Calculated properties

| compound | space group | system | functional | remark | vacuum work function [eV] |
|---|---|---|---|---|---|
| intermetallic Fe$_{2}$PdNi$_{2}$(100) | #127 | 13.5 Å slab | TASK | - | 3.8 |
| Ta2RuCoSi2 | R-3m | (11-20) surface, 7.8 Å film | HSE06 | - | 4.4 |
| Sn$_{3}$TeSe$_{8}$ | - | iodine replacing selenium (next to 3 Sn) in a sheet, 1/24 substitution | PBEsol | - | 5.1 |
| intermetallic MnPd$_{2}$Ga | - | (100) slab, film thickness ca. 8 Å, Miller indices {110} in the underlying tetragonal lattice, In substitution at the outermost Ga positions | PBEsol | - | 4.4 |
| intermetallic HfZr$_{2}$(001) | #63 | 5.1 Å slab | GAM | - | 4.0 |
| intermetallic HfAuAl(11$\bar{2}$0) | #187 | 11.0 Å slab | LDA+SOC | - | 4.7 |
| lead cadmium sulfide Pb$_{2}$CdS$_{3}$ | #71 | (100) facet, 6.0 Å slab | WC | - | 4.4 |
| titanium tantalum niobium carbide TiTaNb$_{2}$C$_{3}$ | #160 | (11$\bar{2}$0) facet, 4.7 Å slab | r2SCAN+SOC | - | 3.7 |
| intermetallic PdCu$_{8}$(100) | #139 | 7.6 Å slab | r2SCAN | - | 4.4 |
| TiMoAl4 | - | (001) film, about 12 Å thick ({001} on the underlying tetragonal axes), with Ni for the outermost Ti | MS1 | - | 4.2 |
| intermetallic BaPdZnAl(11$\bar{2}$0) | #160 | 4.4 Å slab | r2SCAN | - | 3.1 |
| intermetallic Nb$_{2}$W$_{2}$Mo(110) | #42 | 9.1 Å slab | PBEsol | - | 4.1 |
| CoPd | P-6m2 | (11-20) surface, 6.6 Å film | r2SCAN+rVV10 | - | 4.5 |
| intermetallic Hf$_{2}$Au$_{3}$ | - | (110) slab, approx. thickness 7 Å, Cu instead of the outermost Au | PBEsol | - | 4.2 |
| SrMnSi | - | (100) film, about 10 Å thick (on the ordered crystal's own axes), with Ba for the outermost Sr | HSE12 | doubtful | 2.5 |
| intermetallic VW$_{8}$Mo$_{4}$(10$\bar{1}$1) | #166 | 3.8 Å slab | HSE06 | - | 4.2 |
| indium telluride In$_{2}$Te | - | (110) slab, approx. thickness 12 Å, Au instead of the outermost In | LDA | - | 4.5 |
| intermetallic IrPt(100) | #129 | 5.5 Å slab | PBEsol | - | 5.6 |
| intermetallic Sr$_{3}$In$_{4}$Al$_{2}$(010) | #12 | 4.9 Å slab | vdW-DF | - | 2.2 |
| intermetallic Co$_{3}$Ni(100) | #139 | 5.2 Å slab | HSE06 | doubtful | 4.3 |
| AgNiS2 | P63/mmc | (11-20) surface, 8.3 Å film | HSE06 | - | 5.1 |
| intermetallic Ru$_{2}$PtAl$_{3}$(100) | #65 | 8.4 Å slab | r2SCAN+D3(BJ) | - | 4.9 |
| intermetallic TiPt$_{2}$ | - | (010) slab, roughly 8 angstroms thick | PBEsol | - | 4.6 |
| intermetallic Hf$_{4}$FePt(101) | #124 | 8.3 Å slab | r2SCAN+rVV10 | - | 4.0 |